Computed values

intermetallic NiFe (space group R-3m, no. 166) (ε_[11-20] = +1%, uniaxial) was studied in MACE-MPA-0 (machine-learned potential), where its strain-induced change in total energy equals 0.561 meV atom⁻¹ and its uniaxial tensile stress (negative in compression) equals 1.537 GPa. HfTiN2 (space group P4/mmm) was studied in AM05, where its calculated band gap equals 0.0 eV. L12 Pt3In was studied in RPBE, where its Fermi-surface average of vF equals 4.033 10⁵ m/s. RuIrSe4 (space group P2/m) was studied in rVV10, where its ΔHf equals -0.2 eV/atom. the gallium aluminum nitride Ga2AlN3 (space group R3, no. 146) was studied in PET-MAD-S 1.6 (machine-learned potential), where its ΔHf equals -1.0 eV/atom. intermetallic Pt7FeNi8 (space group Fmmm, no. 69) (constrained to the Mn7FeNi8 lattice) was studied in LDA, where its calculated band gap equals 0.0 eV. KGeAsBr2 (space group P-6m2) (at 1.5 GPa) was studied in PBE, where its atomic volume equals 31 Å^3/atom. Within r²SCAN, Ge3Si5 (space group Cmm2, no. 35) (at a pressure of 6 GPa) is found to have an atomic volume of 20 Å^3/atom.